Computed values

monoclinic NiCoRh2 [C2/m]
functional: SevenNet-l3i5 (machine-learned potential)
bulk modulus: 167 GPa